DFT results

Crystal  Symmetry  Method  Result
Ag2NiSn2  P-6m2  PET-OMat-S (machine-learned potential)  G_VRH 32.82 GPa; VRH-averaged elastic modulus E 87.12 GPa; c11 133.0 GPa; c12 70.26 GPa; c13 54.05 GPa; c33 134.2 GPa
CaY2SnO6  R3  MACE-MPA-0 (machine-learned potential)  G_VRH 56.62 GPa; VRH-averaged elastic modulus E 147.5 GPa; c11 226.4 GPa; c12 112.5 GPa; c13 78.70 GPa; c33 159.1 GPa
ordered Ga0.8Al0.2P  R3m  PET-MAD-S 1.6+D3(BJ) (machine-learned potential)  G_VRH 49.66 GPa; VRH-averaged elastic modulus E 123.9 GPa; c11 157.9 GPa; c12 48.49 GPa; c13 38.35 GPa; c33 169.2 GPa
FeGe2  P42/mnm  DFT (PBEsol)  G_VRH 64.24 GPa; VRH-averaged elastic modulus E 165.6 GPa; c11 183.0 GPa; c12 156.2 GPa; c13 66.11 GPa; c33 236.6 GPa
AcRbSeTe  R3m  DFT (PBEsol)  G_VRH 15.86 GPa; VRH-averaged elastic modulus E 40.03 GPa; c11 54.57 GPa; c12 17.23 GPa; c13 17.86 GPa
Ag3HfNaS4  P-43m  MACE-MPA-0+D3(BJ) (machine-learned potential)  G_VRH 12.71 GPa; VRH-averaged elastic modulus E 34.03 GPa; c11 60.54 GPa; c12 22.46 GPa; c44 9.64 GPa; Poisson's ratio (Voigt–Reuss–Hill average) 0.339
BaBiCaO6P  R3  MACE-MPA-0+D3(BJ) (machine-learned potential)  G_VRH 42.27 GPa; VRH-averaged elastic modulus E 113.4 GPa; c11 202.4 GPa; c12 97.78 GPa; c13 64.47 GPa; c33 215.4 GPa
ordered InAs0.25Sb0.75  P-4m2  DFT (PBEsol)  G_VRH 20.85 GPa; VRH-averaged elastic modulus E 54.27 GPa; c11 76.91 GPa; c12 24.04 GPa; c13 36.02 GPa; c33 63.24 GPa
BaNa2P2  I4/mmm  PET-MAD-S 1.6 (machine-learned potential)  G_VRH 32.01 GPa; VRH-averaged elastic modulus E 74.88 GPa; c11 90.62 GPa; c12 16.63 GPa; c13 13.66 GPa; c33 73.09 GPa
AlAs5Ga2In2  R3m  PET-OMat-S (machine-learned potential)  G_VRH 30.78 GPa; VRH-averaged elastic modulus E 77.78 GPa; c11 99.66 GPa; c12 33.94 GPa; c13 28.70 GPa; c33 111.3 GPa
KAuF6  R-3  SevenNet-0+D3(BJ) (machine-learned potential)  G_VRH 8.10 GPa; VRH-averaged elastic modulus E 21.14 GPa; c11 37.30 GPa; c12 16.64 GPa; c13 9.78 GPa; c33 23.07 GPa
Hg4ZnSe4Te  Imm2  Stillinger-Weber (force field)  G_VRH 19.43 GPa; VRH-averaged elastic modulus E 51.89 GPa; Poisson's ratio (Voigt–Reuss–Hill average) 0.336; vL (polycrystal) 3.184 km s⁻¹; polycrystalline shear wave velocity 1.583 km s⁻¹; elastic Debye temperature θD 174.0 K